## CsBaSb [P4/nmm]
r2SCAN+rVV10 results
formation energy: -0.97 eV per atom

## La12Co6In [Im-3, #204]
r2SCAN meta-GGA results
formation energy: -0.08 eV per atom

## SrIn2I8 [C2/m]
r2SCAN+rVV10 results
formation energy: -0.94 eV per atom

## C13H18N2O5 [P21, #4]
r2SCAN+rVV10 results
formation energy: -0.31 eV per atom

## C7H3BaNO4 [C2/c, #15]
r2SCAN+rVV10 results
formation energy: -0.84 eV per atom

## YRu2 [Fd-3m]
r2SCAN meta-GGA results
formation energy: -0.29 eV per atom

## K2PbPuCl8 [P2/m]
r2SCAN+U results
formation energy: -1.92 eV per atom

## La2Ni3GaSi4 [P-4m2, #115]
r2SCAN meta-GGA results
formation energy: -0.75 eV per atom

## C8H12Cu2O8P2 [P21/c, #14]
r2SCAN+rVV10 results
formation energy: -0.76 eV per atom

## TaVFe2Sb2 [Pm, #6]
r2SCAN meta-GGA results
formation energy: -0.14 eV per atom

## Ba3RuN3 [P63/m, #176]
r2SCAN meta-GGA results
formation energy: -0.68 eV per atom

## NbVO5 [P21/c, #14]
r2SCAN meta-GGA results
formation energy: -2.72 eV per atom

## YTiO3 [Cc, #9]
r2SCAN+U results
formation energy: -3.55 eV per atom

## Rb3Np2HfS6 [C2/m]
r2SCAN+rVV10 results
formation energy: -1.82 eV per atom

## LaFe9Ge4 [I4/mcm]
r2SCAN meta-GGA results
formation energy: -0.18 eV per atom

## CaLa3Ga2 [Pmc21]
r2SCAN meta-GGA results
formation energy: -0.48 eV per atom